r2SCAN+rVV10 predicts that a zero-bias junction of FE Hf0.5Zr0.5O2(001) (Pca2_1) with Ti-terminated TiN(111) on both sides (8 cation planes thick, ordered alloy, rock-salt TiN strained to fit the film, abrupt single-domain model, polarization counted from cubic fluorite, with Ta in place of the metal of the electrode's first plane at its top interface, polarized toward the top interface, at the interface that the polarization points away from) (remark: not checked against measurements) has a distance from the film's outermost cations to the electrode's first plane of 2.79 Å, a buckling of the electrode's first plane of 0.17 Å, a Bader charge of the nearer half of the electrode of 5.85 e/nm², a mean Bader charge of the film's outermost O of -1.40 e and a greatest height of the film's O beyond its outermost cations of 1.69 Å.